First-principles data

## SnS-structured monolayer SiGeSeTe with Si and Se uppermost and Ge and Te lowermost, in a form with no polar shift, on the polar form's lattice
r2SCAN+rVV10 results
remark: not checked against measurements; the gap closes away from the polar form, so it's sensitive to the k-mesh
total energy minus that of the polar form: 603.99 meV per 4-atom cell

## SnS-structured monolayer PbSnSSe with Sn and S uppermost and Pb and Se lowermost, in a form with no polar shift, on the polar form's lattice
DFT-PBEsol results
remark: not checked against measurements
total energy minus that of the polar form: 37.07 meV per 4-atom cell

## one monolayer of SnSiS2 in the SnS structure type, oriented with Si,S above and Sn,S below, in a form with no polar shift, on its own relaxed lattice
DFT (LDA) results
remark: not checked against measurements; the gap closes away from the polar form, so it's sensitive to the k-mesh
total energy minus that of the polar form: 140.76 meV per 4-atom cell

## SnS-structured monolayer SnGeSeTe with Ge and Se uppermost and Sn and Te lowermost, in a form with no polar shift, on the polar form's lattice
DFT-PBEsol results
remark: not checked against measurements; the gap closes away from the polar form, so it's sensitive to the k-mesh
total energy minus that of the polar form: 183.54 meV per 4-atom cell

## two-dimensional SiS monolayer with the SnS-type lattice, in a form that is relaxed from a start with the two planes slid opposite ways, and the metals close together between the chalcogens, on the polar form's lattice
DFT-r2SCAN results
remark: not checked against measurements; the gap closes away from the polar form, so it's sensitive to the k-mesh; the gap closes, so it's sensitive to the k-mesh
total energy minus that of the polar form: -364.78 meV per 4-atom cell

## SnS-type monolayer of Si2SSe (Si and S above, Si and Se below), in a form with no polar shift, on its own relaxed lattice
DFT (LDA) results
remark: not checked against measurements; the gap closes away from the polar form, so it's sensitive to the k-mesh; the gap closes, so it's sensitive to the k-mesh
total energy minus that of the polar form: 75.86 meV per 4-atom cell

## two-dimensional SiSe monolayer with the SnS-type lattice, in a form with the polar displacement turned along the zigzag axis, on the polar form's lattice
r2SCAN+rVV10 results
remark: not checked against measurements; the gap closes away from the polar form, so it's sensitive to the k-mesh; the gap closes, so it's sensitive to the k-mesh
total energy minus that of the polar form: 1098.78 meV per 4-atom cell

## an SnS-type monolayer of SiGeS2 (Si and S above, Ge and S below), in a form with no polar shift, on its own relaxed lattice
DFT (LDA) results
remark: not checked against measurements; the gap closes away from the polar form, so it's sensitive to the k-mesh
total energy minus that of the polar form: 93.46 meV per 4-atom cell

## two-dimensional GeSe monolayer with the SnS-type lattice, at +4% strain along the armchair axis with the other axis held, in a form that is relaxed from a start with the two planes slid opposite ways, and the metals close together between the chalcogens, on the polar form's lattice
DFT-r2SCAN results
remark: not checked against measurements
total energy minus that of the polar form: 4.34 meV per 4-atom cell

## SnS-type monolayer of Si2SeTe (Si and Se above, Si and Te below), in a form with the polar displacement along the diagonal, on its own relaxed lattice
r2SCAN+rVV10 results
remark: not checked against measurements; the gap closes away from the polar form, so it's sensitive to the k-mesh
total energy minus that of the polar form: 69.01 meV per 4-atom cell